Simulation summary

Q: What does DFT (r2SCAN) give for cubic OsWV2 [Fm-3m, cubic]?
A: The energy of formation is -0.30 eV/atom.

Q: What does DFT (r2SCAN) give for cubic Ni12Mn3Mo [Im-3m, cubic]?
A: The energy of formation is -0.15 eV/atom.

Q: What does DFT (r2SCAN) give for Tc2Co3Al [Cmmm]?
A: The energy of formation is -0.10 eV/atom.

Task: estimate the DFT (r2SCAN) result for orthorhombic Ti2ZrS [Cmcm, orthorhombic].
Answer: energy of formation -0.97 eV/atom